| crystal | space group | system | theory | remark | result |
|---|---|---|---|---|---|
| the reaction Ru(C2H5)Cp(CO)2* → Ru(C2H5)(CO)2* + (Cp)* on Ru(0001) precovered with 5.0 C2H5 per nm² | - | 1.59 nm² cell | harmonic transition-state theory on RPBE//rev-vdW-DF2 | the layer rearranges into a higher form than its reference, and a lower one may exist; the search may have missed a lower arrangement of the layer; only an estimate, as no saddle converged; may be too fast, as any rise to the separated fragments isn't counted | common logarithm of the reaction probability per surface collision from the gas phase at 300 °C, layer blocking not included -36.8 |
| stibnite antimony(III) sulfide | - | Au at an interstitial site | r2SCAN+rVV10 with HSE06 band edges | a lower state may be missing; a further charge may be stable | lowest stable defect charge state -1 e |
| NH2 on GaAs(110) with OH on all top Ga sites and H on all top As sites, one per site | - | adsorbed as the whole molecule, 0.74 per square nanometre | ωB97M-V//r2SCAN+rVV10 | not checked against measurements; the surface is metastable, as it has a lower form; at best metastable, as a reacted form is lower in r2SCAN+rVV10; a bond of the surface opens | adsorption energy (negative if bound) -0.98 eV |
| tantalum diboride | P6/mmm, hexagonal | C bound to the Ta vacancy, C-B coordination number 3, off-lattice host B, incl. vacancy formation, μ_C from diamond, μ_Ta from the pure element | RPBE on rescaled r2SCAN geometries | not checked against measurements; the real crystal is probably full of vacancies, unlike this ideal one | E_sol (no ZPE) 4.49 eV |
| 6-coordinate surface site on α-AlF3(01-12) | - | reaction Al* + CH3CN(g) → Al(CH3CN)* at a top Al atom (originally bonded to 6 F), simulation cell with a 1.92 nm² cross-section parallel to the surface | ωB97M-V//r2SCAN+rVV10 | not checked against measurements; a state may be metastable | energy change on ligand uptake -1.59 eV |
| amorphous-phase Sc2O3 | - | reaction Sc-O + HF → Sc-F + H-O of one molecule with one Sc-O bond, for one 2.18 Å bond chosen for a low-energy transition state, attacked Sc bonded to 7 O, leaving O bonded to 4 Sc at 98°, 104° and 143° to that bond | r2SCAN+rVV10 | a learned potential made the glass; other bonds change too; the molecule falls apart with no barrier; the attacked bond doesn't fully break | change in zero-point energy on reaction (from the free molecule and the empty glass) 0.09 eV |
| Si–O bond cleavage in Si(OSiH3)2(OH)-OH (a cluster model of SiO2) by H2PO4⁻ in aqueous solution | - | extra explicit waters: 3, etchant: 1 M, mechanism: associative | PBE0-D3(BJ)/SMD//B3LYP-D4 | this method missed its lab check | Gibbs free energy of the product complex relative to the separated reactants at 25 °C 0.7 kJ mol⁻¹ |
| V_O+2H complex in a-InGaO (In:Ga = 1:1) | - | site mean | HSE06 + transition-state theory with r2SCAN prefactors | a learned potential made the glass; not checked against measurements | log10 rate constant (s⁻¹) for the lowest-barrier conversion of two metal-bound H into one metal-bound H and a hydroxyl, q = 0, T = 100 °C -3.2; log10 rate constant (s⁻¹) for the lowest-barrier conversion of two metal-bound H into one metal-bound H and a hydroxyl, q = 0, T = 250 °C 1.4 |
| Zr_Ti in a-Ti47N33O20 | - | mean of the per-site values | r²SCAN | a learned potential made the glass | Zr Bader charge 1.93 e; Bader region volume of the Zr atom 11.5 Å³; μ(Zr) 0 Bohr magnetons; NN distance around Zr 2.13 Å |
| zinc-blende ZnSe | - | P at the Se position, defects of charge -1 at 1 × 10²⁰ cm⁻³, no scattering by free electrons or holes | r2SCAN + T-matrix and Boltzmann transport | this method missed its lab check on dopants that give free carriers | average defect scattering rate of 0.5 THz phonons from mass contrast alone 0.0091 ns⁻¹; average defect scattering rate of 1 THz phonons from mass contrast alone 0.17 ns⁻¹; average defect scattering rate of 1.5 THz phonons from mass contrast alone 1.0 ns⁻¹; average defect scattering rate of 2 THz phonons from mass contrast alone 5.1 ns⁻¹; average defect scattering rate of 3 THz phonons from mass contrast alone 13 ns⁻¹ |
| wurtzite gallium(III) nitride | - | Mn at the Ga position next to In at the Ga position, charge +2, spin 1, about C1 symmetry, nucleus: Ga with 4 N at 1.92 to 2.04 Å, 3.19 Å from the atom with the most spin | HSE | the isotropic part lacks core polarization | isotropic hf interaction constant a of ⁶⁹Ga 27.4 MHz; b(⁶⁹Ga) (axial hf term, A∥ = a + 2b) 1.71 MHz |
| sublimation Hf2(C6H15NSi)2(NMe2)4(s) → Hf2(C6H15NSi)2(NMe2)4(g) (C6H15NSi has SMILES CC[Si]([N-2])(CC)CC) | - | hypothetical molecular crystal, P21/c, primitive cell containing 2 f.u., structure prototype: the Ti analog | PBE0-D4//rev-vdW-DF2 | the same calculation in rev-vdW-DF2 missed its lab check on differences between like compounds | electronic sublimation energy (no vibrational corrections) 125.3 kJ mol⁻¹; molar enthalpy of sublimation at T = 298 K 122.9 kJ mol⁻¹; D4 dispersion contribution to the static sublimation energy 146.0 kJ mol⁻¹ |
| (101)-oriented α-cristobalite SiO2 with surface concentrations of 2.4 × 10¹⁴ OSi(CH3)3/cm² and 2.4 × 10¹⁴ OH/cm² | - | O atom (in a molecule with no bond to the surface; bonded to H and O; donating an H bond to O; one of 2 alike) of intact adsorbed H2O2, adsorption density 0.61 nm⁻² | r2SCAN on r2SCAN+rVV10 geometries | one of several forms of this termination; at best metastable, as a reacted form is lower | atoms-in-molecules (AIM) charge on O in the ground state -0.64 e; max–min spread in initial-state O 1s chemical shifts among like atoms 0.20 eV |
| In2O3 with an amorphous structure | - | In atom (bonded to 4 O at 2.08 to 2.13 Å), undefected host, quenched structure no. 7 | LAK on r2SCAN geometries | such values missed their lab check, which had only other elements; a learned potential made the glass | ¹¹⁵In nuclear quadrupole coupling constant (C_Q) 296 MHz |
| Rh deposition on a Rh(211) substrate by thermal ALD with sequential exposures to Rh(C5H5)(1,3-C4H6) and O2 | - | doses: 10 Pa for 2 s then 100 Pa for 10 s, with 5 s purges | a mean-field microkinetic model on optB88-vdW//rev-vdW-DF2 (worse than guessing on published processes) | this model missed its lab check; every site acts as a step edge in the model; the precursor already loosens a ligand as it lands; the model has no sink for the precursor's carbon, so any that stays limits growth; crowding rests on a rough rule; saturation is unsure, as dense layers rebuild the surface; no growth of Rh, with solid RhO2 favoured; that may be false, as this functional puts deposition too far uphill | net Rh loading per cycle at T = 100 °C 0.00 atoms/nm²; net Rh loading per cycle at T = 200 °C 0.00 atoms/nm² |
| AlHF2* → AlHF* + F* on Al/Ru-terminated RuAl(110) | - | - | harmonic transition-state theory on rev-vdW-DF2 | this method missed its lab check on barriers | decadic logarithm of the forward rate coefficient in s⁻¹ at 200 °C 8.0; decadic logarithm of the forward rate coefficient in s⁻¹ at 300 °C 8.9; decadic logarithm of the forward rate coefficient in s⁻¹ at 400 °C 9.6; log10 of the reverse rate constant in s⁻¹ at 300 °C, per site at unit coverages 12.6; log10 of the reactive sticking coefficient at 300 °C 0.0 |